Bi(0001) (R3̄m)/LuTaO₄(010) (P2/c); r2SCAN+rVV10 with HSE06 band edges (remark: this method failed a lab check: a barrier's change between two metals on one substrate); Schottky barrier Φn 1.03 eV; Schottky barrier Φp 4.67 eV
Mo₂B(001) (I4/mcm)/NaCl(100) (Fm3̄m); r2SCAN+rVV10 with HSE06 band edges (remark: this method failed a lab check: a barrier's change between two metals on one substrate); Schottky barrier Φn 2.02 eV; Schottky barrier Φp 4.67 eV
P63/mmc Co(0001) on F-43m AlSb(100), fit 4; r2SCAN+rVV10 with HSE06 band edges (remark: this method failed a lab check: a barrier's change between two metals on one substrate); Schottky barrier Φn 1.17 eV; Schottky barrier Φp 0.381 eV
Ru/InAlP₂(001) Schottky contact; r2SCAN with HSE06 band edges (remark: this method failed a lab check: a barrier's change between two contacts on one III–V crystal; this method failed a lab check: a barrier's change between two nitrides or other such compounds on Si or Ge); Schottky barrier Φn 1.29 eV; Schottky barrier Φp 0.941 eV